Simulation summary

HfGeSiN4 (Cc); PBEsol; mean distance from Hf to its 4 nearest neighbours: 2.059 Å
GaAl₂As₂Sb (Cm), (010) surface, thickness t = 8.4 Å; HSE06; calculated smallest direct gap: 1.920 eV
CuPt-ordered In₀.₅Ga₀.₅Sb; PBEsol; lattice constant a: 4.467 Å; lattice constant c: 21.94 Å; density: 5.623 g/cm³; mean distance to the nearest neighbour: 2.695 Å; shortest distance between two atoms: 2.647 Å
tetragonal AgInS₂; PBEsol; formation energy: -0.44 eV/atom
Sn₃Ag₄In₅ (Cm); PW91; density of states within about 0.4 eV of the Fermi level: 0.396 states/eV per atom
ordered InP₀.₆Sb₀.₄ (I4̄m2), (100) surface, thickness t = 6.5 Å; PET-OMAD-S (machine-learned potential); surface energy: 0.56 J/m2
In₂AlPAs₂ (Cm), (010) surface, thickness t = 4.1 Å; PBE+D3(BJ); ionization potential: 5.33 eV
CoPd (R3̄m), (112̄0) surface, thickness t = 6.7 Å; LDA; density of states within about 0.2 eV of the Fermi level: 1.384 states/eV per atom; spin polarisation near the Fermi level: -74.81 %; largest spin moment on one atom: 2.006 μB
cuprite-type Ag₂O, (111) surface, thickness t = 10.9 Å; PBEsol; ionization potential: 5.04 eV
wurtzite AlP, (101̄0) surface, thickness t = 6.6 Å; PBE+D3; electron affinity: 3.92 eV
GeSb₂Se₄ (R3̄m); PET-OMAD-S (machine-learned potential) (remark: doubtful: it relaxed to a cell whose proportions differ from the given one's by over 8%); formation energy: -0.08 eV/atom
SrZn₂P₂ (P3̄m1), neutral v_Sr defect, 30-atom host supercell, chemical potentials taken from the elemental phases; PBEsol; formation energy: 4.38 eV
GeSb₂Te₄ (R3m), 2D sheet, layer number N = 1; SevenNet-l3i5 (machine-learned potential) (remark: doubtful: it includes the strain energy of another functional's geometry); formation energy: -0.11 eV/atom
GaAlPSb (R3m), neutral v_P defect, 28-atom supercell; r²SCAN; calculated widest gap near the Fermi level: 0.305 eV; calculated gap between filled and empty levels: 0.000 eV
LaLuO3 (P21/m), (010) surface, 5.6 Å film; HSE06@PBE; electron affinity: 1.22 eV
GeBi₂Te₄ (R3̄m), 2D sheet, layer number N = 1; r²SCAN (remark: doubtful: it includes the strain energy of another functional's geometry); formation energy: -0.18 eV/atom